compound  space group  case  theory  remark  result
[Mn(H2O)6]3+ + Cl- = [MnCl(H2O)5]2+ + H2O (aqueous)  -  -  r2SCAN-D4/SMD//B3LYP-D4 with no outer waters  the same calculation in ωB97M-V/SMD missed its lab check; the method's mean absolute error on like measurements is 8.8 log units  log10 of the stability constant at 25 °C 17.8
anatase TiO2  I41/amd  interstitial Al, with the pure elements as reservoirs  HSE06  a lower state may be missing; not checked against measurements  formation energy (EF = Eg/2) -7.31 eV; favored charge state for the Fermi level at the gap center 3 e; defect formation energy ΔHD,q (q = +3, EF = EV) -12.84 eV
low-density a-InGaZnO4 model with ρ = 4.75 g·cm⁻³  -  O atom (neighbours Ga at 1.84 Å (which has 4 O), In at 2.12 Å (5 O), In at 2.13 Å (6 O)), pristine, quenched model 3, 1 eV broadening, energies calibrated against the measured ZnO peak  r2SCAN with half a core hole  such values missed their lab check; a learned potential made the glass  O K-edge absorption onset at a cross section of 0.25 Mb 532.09 eV; centroid energy of the O K-edge absorption spectrum between 528 and 548 eV 538.62 eV; energy of the 1st of 2 peaks in the oxygen K-edge X-ray absorption spectrum 533.9 eV; position of the 2nd of 2 oxygen K-edge absorption peaks 538.0 eV
aqueous [SiO(C2H5O2)(OH)2]⁻  -  tetrahedral, singlet, ligand bound by 1 alcohol O, protonated at alcohol O; ligand, in any protonation state: ethylene glycol  ωB97M-V/SMD//B3LYP-D4 with no outer waters  -  partial charge on Si from IAO population analysis 1.86 e; intrinsic atomic orbital charge on the ethylene glycol ligand -0.65 e; O(oxo) IAO charge -1.17 e; average intrinsic atomic orbital (IAO) charge per OH ligand -0.53 e; maximum hydrogen IAO charge 0.412 e